Simulation summary

When orthorhombic ordered Mg₀.₅Hg₀.₅S(1 0 0) surface (Pna2₁) (14.2 Å film) is calculated with vdW-DF2 (remark: doubtful: it includes the strain energy of another functional's geometry), the surface energy per unit area is 0.51 J m-2.
We ran hybrid DFT (HSE06) on cubic SnAgSb(1 1 0) surface (F-43m) (11.9 Å film) (remark: doubtful: it includes the strain energy of another functional's geometry) and found that its surface energy per unit area is 0.44 J m-2.
We ran hybrid DFT (HSE06) on orthorhombic Zn₄CdS₂Se₃(1 0 0) surface (Imm2) (7.9 Å film) and found that its surface energy per unit area is 0.36 J m-2.
When tetragonal In₂SbSe(1 1 0) surface (P4/mmm) (14.8 Å film) is calculated with DFT (r2SCAN), the surface energy per unit area is 0.25 J m-2.
We ran DFT-PBEsol on monoclinic CrUO₄(0 0 1) surface (P2₁/c) (10.7 Å film) and found that its surface energy per unit area is 1.01 J m-2.
When orthorhombic Pd₂Mo(1 1 0) surface (Cmcm) (8.3 Å film) is calculated with r2SCAN+rVV10 (remark: doubtful: it includes the strain energy of another functional's geometry), the surface energy per unit area is 3.13 J m-2.
We ran DFT-PBEsol on the (100) surface of Au2Al (Pnma) (10.2 Å film) and found that its surface energy per unit area is 1.32 J m-2.
We ran DFT-PBEsol on the (100) surface of BaGa2Si2 (Cmcm) (6.4 Å film) and found that its surface energy per unit area is 0.82 J m-2.
We ran DFT-PBEsol on monoclinic ordered HgS₀.₆Se₀.₄(1 0 0) surface (C2) (9.5 Å film) and found that its surface energy per unit area is 0.31 J m-2.
We ran PET-OMAD-S (machine-learned potential) on the (110) surface of La4RuAu (C2/c) (13.9 Å film) and found that its surface energy per unit area is 0.66 J m-2.
When cubic Sn₂Ti₆O(1 1 1) surface (Fm-3m) (19.1 Å film) is calculated with SevenNet-l3i5 (machine-learned potential), the surface energy per unit area is 1.25 J m-2.
When the (11-20) surface of Ti4InGeC2 (P-6m2) (6.2 Å film) is calculated with DFT (r2SCAN), the surface energy per unit area is 2.35 J m-2.
We ran SevenNet-0 (machine-learned potential) on the (101) surface of MgZr2Au3 (P4/mmm) (11.9 Å film) and found that its surface energy per unit area is 1.19 J m-2.
We ran DFT-PBEsol on hexagonal Al₅NiSc₃(10-10) surface (P-62m) (17.3 Å film) and found that its surface energy per unit area is 1.63 J m-2.
We ran DFT-PBEsol on tetragonal Au₂MnMg(1 1 0) surface (P4/mmm) (6.8 Å film) and found that its surface energy per unit area is 1.12 J m-2.
We ran PET-OMAD-S (machine-learned potential) on monoclinic Ag₂Ba₄N(0 1 0) surface (P2₁/m) (11.5 Å film) (remark: doubtful: the cells may differ in a second way, such as a distortion that only some of them made, so their differences needn't come from the stated change) and found that its surface energy per unit area is 0.19 J m-2.
We ran MACE-MPA-0 (machine-learned potential) on the (100) surface of BaRhGe3 (I4mm) (9.0 Å film) and found that its surface energy per unit area is 0.66 J m-2.
We ran hybrid DFT (HSE06) on orthorhombic AgSr₄(0 1 0) surface (Fdd2) (11.3 Å film) (remark: doubtful: it includes the strain energy of another functional's geometry) and found that its surface energy per unit area is 0.42 J m-2.
When orthorhombic CdBa₂P₂(1 1 0) surface (Cmc2₁) (12.9 Å film) is calculated with DFT (LDA) (remark: doubtful: it includes the strain energy of another functional's geometry), the surface energy per unit area is 0.85 J m-2.
When triclinic copper(II) tantalate(1 0 0) surface (P-1) (10.9 Å film) is calculated with MACE-MPA-0 (machine-learned potential) (remark: not the ground state), the surface energy per unit area is 0.71 J m-2.
We ran DFT (r2SCAN) on rhombohedral AgAu₂RhSc₄(11-20) surface (R-3m) (11.8 Å film) and found that its surface energy per unit area is 1.22 J m-2.
We ran hybrid DFT (HSE06) on orthorhombic ordered Hf₀.₅Zr₀.₅Zn₂(1 0 0) surface (Immm) (4.3 Å film) (remark: doubtful: it includes the strain energy of another functional's geometry) and found that its surface energy per unit area is 1.53 J m-2.
We ran SevenNet-l3i5 (machine-learned potential) on orthorhombic Cd₃S₂Se(0 1 0) surface (Fdd2) (18.8 Å film) and found that its surface energy per unit area is 0.31 J m-2.
We ran TM on orthorhombic AgMgBa(0 0 1) surface (Pnma) (17.9 Å film) (remark: doubtful: it includes the strain energy of another functional's geometry) and found that its surface energy per unit area is 0.71 J m-2.